When Cd₅CsTl₄ in P6mm is calculated with DFT-LDA, the density is 8.80 g/cm³ and the states at Fermi level is 0.46 per eV per atom.
When Cs2AgSbI6 in Fm-3m is calculated with r²SCAN+rVV10, the density is 4.95 g/cm³, the energy above competing phases is 14 meV/atom and the cohesive energy is 2.57 eV/atom.